Simulation summary

| formula | space group | system | functional | remark | result |
|---|---|---|---|---|---|
| PtOF2 | - | point defect Se_{F} (2-fold site) in a sheet, on 1 of 16 sublattice sites | HSE06 | doubtful | IP 8.5 eV |
| intermetallic Ba2AgIn2 | C2/m | (010) facet, 5.2 Å thick film | r2SCAN | doubtful: it includes the strain energy of another functional's geometry | surface formation energy 0.6 J m⁻² |
| BaLaPd2As2 | P-3m1 | neutral La vacancy, 24-atom cell, from the pure elements | BEEF-vdW | doubtful: it includes the strain energy of another functional's geometry | ΔE_f 5.1 eV |
| InBSb2 | P3m1 | - | r²SCAN+D3(BJ) | doubtful: it includes the strain energy of another functional's geometry | formation energy per atom 0.4 eV/atom |
| intermetallic HfNiGa | P-62m | (10-10) facet, 17.6 Å thick film | r2SCAN | - | surface formation energy 2.4 J m⁻² |
| manganese boride (Mn2B) | Fddd | - | LDA | - | D(E) averaged from about 0.4 eV below to about 0.4 eV above E_F 0.977 states/eV per atom |
| intermetallic SrMg5In6 | Cmmm | (010) facet, 14.2 Å thick film | PET-OMat-S (machine-learned potential) | - | surface formation energy 0.6 J m⁻² |
| yttrium carbide (Y3C) | R-3m | (11-20) facet, 5.3 Å thick film | r²SCAN+SOC | - | electron work function 3.0 eV |
| Hf2SnS5Se | Cm | - | rev-vdW-DF2 | - | conduction-band effective mass 0.52 mₑ |
| Na2LiRhH6 | P-3m1 | neutral Li-on-Na antisite, 60-atom cell | HSE06 | - | calculated largest energy gap near the Fermi level 3.968 eV; calculated energy separation between the highest filled and lowest empty states 3.968 eV |
| intermetallic SrCaAg3 | Cmcm | - | r2SCAN | - | cell length a 4.075 Å; lattice constant b 28.18 Å; unit-cell edge length c 4.660 Å; density 5.603 g/cm³; ⟨d_NN⟩ 2.958 Å; smallest interatomic separation 2.733 Å |
| tantalum indium selenide (Ta3In2Se6) | C2 | point defect Ta_{Se}^0, 33-atom cell, μ_i = μ_i(pure element) | PET-OMat-S (machine-learned potential) | - | ΔE_f 4.1 eV |